Calculated properties

bare W(110) vs. amorphous Si$_{3}$N$_{4}$ (4.3 nm⁻² NH$_{2}$, 4.3 nm⁻² NH), initial uptake of Hf(NO3)4 with no inhibitor, precursor at 10 Pa by transition-state theory on r2SCAN+rVV10 (no better than guessing on published processes) (remark: this method missed its lab check on sticking probabilities; first steps on ideal surfaces, not a film's selectivity; one patch of a glass that a learned potential made; the slab has a lower form; this approach missed its lab check on selectivity; uptake on Si3N4 may be too high; uptake on W(110) may be too high) => base-10 logarithm of the uptake rate on W(110) relative to Si$_{3}$N$_{4}$ at 150 °C 0.0, base-10 logarithm of the uptake rate on W(110) relative to Si$_{3}$N$_{4}$ at 250 °C 0.7, base-10 logarithm of the uptake rate on W(110) relative to Si$_{3}$N$_{4}$ at 350 °C 1.7